Computed values

With RPBE, we obtain for O at the Σ17(410)[001] STGB in fcc Cu (one solute per 0.79 nm² of boundary area) (remark: the same calculation in r2SCAN missed its lab check) a solute binding energy at the most stable site relative to an interstitial site in bulk Cu, negative if bound of -1.10 eV.